Simulation summary

[r²SCAN] MgCrPuO6 (space group P21/c): ΔE_f = -2.52 eV atom⁻¹
[r²SCAN] Ti5VSe10 (space group P-1): ΔE_f = -1.30 eV atom⁻¹
[r2SCAN+rVV10] C12H16Cl4N2O6Pt (space group P-1): ΔE_f = -0.52 eV atom⁻¹
[r²SCAN] SrMg6In2 (space group P4/mmm): ΔE_f = -0.20 eV atom⁻¹
[r²SCAN] CoNi2 (space group C2/c): ΔE_f = 0.00 eV atom⁻¹
[r2SCAN+rVV10] BaPtAs (space group P-6m2): ΔE_f = -1.12 eV atom⁻¹
[r²SCAN] Y5Rh2Au (space group I4/mcm): ΔE_f = -0.74 eV atom⁻¹
[r2SCAN+rVV10] Na3NpSn2Te6 (space group C2/m): ΔE_f = -0.82 eV atom⁻¹